DFT results

[DFT-r2SCAN] tetragonal dimanganese boride: ΔH_f = -0.3 eV per atom [experimental value: formation enthalpy -91.6 kJ/mol, or -0.316 eV/atom (tetragonal, 298 K)]
[DFT-HSE06] InNbO3 (Fd-3m, cubic): ΔH_f = -2.1 eV per atom
[HSE06+D3] CdSnSbP (Cc): ΔH_f = 0.0 eV per atom
[DFT-r2SCAN] ZrNbB3 (Cmcm, orthorhombic): ΔH_f = -1.0 eV per atom
[DFT-r2SCAN] CaNb8O14 (Pbam): ΔH_f = -2.7 eV per atom
[r²SCAN+rVV10] MgIn2Se4 (magnesium indium selenide) (Fd-3m, cubic): ΔH_f = -0.9 eV per atom
[DFT-r2SCAN] BiInS2 (P21/m, monoclinic): ΔH_f = -0.6 eV per atom
[r²SCAN+rVV10] Ba4Sb4S11 (Pnnm): ΔH_f = -1.3 eV per atom
[r²SCAN+rVV10] Rb3In2Bi3 (Cmcm, orthorhombic): ΔH_f = -0.4 eV per atom
[DFT-r2SCAN] Ni5(PO4)4 (P-1, triclinic): ΔH_f = -1.8 eV per atom
[DFT-r2SCAN] HfMn3 (P3m1, trigonal), no spin: ΔH_f = 0.2 eV per atom
[DFT-r2SCAN] Dy3SiS2 (Immm, orthorhombic): ΔH_f = -1.9 eV per atom
[DFT-r2SCAN] HgHf4N3 (P63/mmc, hexagonal): ΔH_f = -1.5 eV per atom
[DFT-r2SCAN] Mg4Rh5In (R-3m): ΔH_f = -0.5 eV per atom
[DFT-r2SCAN] PtAs (P63/mmc, hexagonal): ΔH_f = -0.3 eV per atom
[DFT-r2SCAN] LiSr2NiN2 (P42/mnm, tetragonal): ΔH_f = -0.6 eV per atom
[DFT-r2SCAN] Ba5Sb2O2 (Ima2, orthorhombic): ΔH_f = -2.0 eV per atom
[DFT-r2SCAN] Sr2LaO3 (Immm): ΔH_f = -2.9 eV per atom
[r²SCAN+rVV10] Hg3Cd8NbSe12 (P1, triclinic): ΔH_f = -0.5 eV per atom
[DFT-HSE06] LaSb3S6 (P21/m): ΔH_f = -0.8 eV per atom
[r²SCAN+U+rVV10] Mn3Ga2O8 (C2/m, monoclinic): ΔH_f = -2.0 eV per atom
[DFT-r2SCAN] Nb48GaSi15 (P1, triclinic): ΔH_f = -0.5 eV per atom
[DFT-r2SCAN] In2SiSe (I-42d, tetragonal): ΔH_f = -0.3 eV per atom
[DFT-HSE06] MgGeTeO6 (P312, trigonal): ΔH_f = -1.7 eV per atom
[r²SCAN+rVV10] ordered AgCd0.5Zn1.5GaS4 (P1, triclinic): ΔH_f = -0.8 eV per atom
[DFT-r2SCAN] SrLaInO4 (Pmc21, orthorhombic): ΔH_f = -2.8 eV per atom
[r²SCAN+rVV10] Cr3Si-type Mo3Os: ΔH_f = 0.0 eV per atom
[DFT-r2SCAN] Pr2Sn3Bi (Amm2, orthorhombic): ΔH_f = -0.7 eV per atom
[r²SCAN+U] In11GaW12O48 (Cmmm, orthorhombic): ΔH_f = -2.1 eV per atom
[DFT-r2SCAN] Pt8Si2P (C2/m, monoclinic): ΔH_f = -0.5 eV per atom
[DFT-r2SCAN] CsBiSiS4 (P21/c, monoclinic): ΔH_f = -1.0 eV per atom
[r²SCAN+rVV10] Na2Sn2Se3 (C2/c, monoclinic): ΔH_f = -0.8 eV per atom